When an N dangling bond (backed by two Si) with Se in place of the N (charge +2; 5.3 Å into the amorphous Si3N4 from the interface; nearest its centre are Se at 0.0 Å, N at 1.9 Å and Si at 2.3 Å) in a stack of layer of SiO$_2$ on top of Si$_3$N$_4$ is calculated with PBEsol on HSE06 geometries (remark: atoms' shifts narrowly missed their lab check; one small model of the interface), the initial-state shift in the 1s binding energy of one nitrogen atom caused by the defect centered 1.9 Å away is 2.87 eV, the initial-state shift in the 2p binding energy of one silicon atom caused by the defect centered 2.3 Å away is 1.37 eV, the initial-state shift in the 1s binding energy of one nitrogen atom caused by the defect centered 2.6 Å away is 2.13 eV, the initial-state shift in the 2p binding energy of one silicon atom caused by the defect centered 2.7 Å away is 1.70 eV, the initial-state ΔBE(Si 2p) due to the defect (single atom, lower ΔBE of 2 site types 3.1 Å from defect center) is 1.18 eV and the defect-induced Si 2p XPS binding energy shift in the initial-state approximation for the one atom of the higher-valued of 2 types located 3.1 Å from the center of the defect is 1.37 eV.